- LuGa3O6 (space group #8): PBE energy of formation -2.17 eV per atom
- HfRuNiSi2 (space group #119): rSCAN (remark: doubtful: it includes the strain energy of another functional's geometry) energy of formation -0.75 eV per atom
- BaTeO4 (space group F-43m): MACE-MPA-0 (machine-learned potential) energy of formation -1.53 eV per atom
- PbGe2Se3 (space group Immm): PBEsol energy of formation -0.31 eV per atom
- YHo3N4 (space group Pm-3m): PBEsol energy of formation -1.76 eV per atom
- Sr2TiVO6 (space group #123): r2SCAN energy of formation -3.28 eV per atom
- InSb3Se2Te4 (space group #8): vdW-DF-cx energy of formation -0.23 eV per atom
- VNbN2 (space group #150): PBE (remark: doubtful: it includes the strain energy of another functional's geometry) energy of formation -1.25 eV per atom
- Li4RhH4 (space group #87): PET-OMat-S (machine-learned potential) energy of formation -0.44 eV per atom
- WReS2Se2 (space group P-6m2): LDA (remark: doubtful: it includes the strain energy of another functional's geometry) energy of formation -0.57 eV per atom
- Sr2RuNbO6 (space group C2/m): MACE-MPA-0 (machine-learned potential) energy of formation -2.52 eV per atom
- Rb2VO3F (space group Pnma): PBE+U energy of formation -2.55 eV per atom
- Pt2SSe3 (space group #6), Pm order with 33% unlike pairs: SevenNet-l3i5 (machine-learned potential) (remark: doubtful: it includes the strain energy of another functional's geometry) energy of formation -0.36 eV per atom
- TaNb2C3 (space group #65): MACE-MPA-0 (machine-learned potential) energy of formation -0.58 eV per atom
- Pb3HfSn2O9 (space group #65): WC (remark: doubtful: it includes the strain energy of another functional's geometry) energy of formation -1.79 eV per atom
- Au2AgIn (space group #187): SevenNet-l3i5 (machine-learned potential) energy of formation -0.04 eV per atom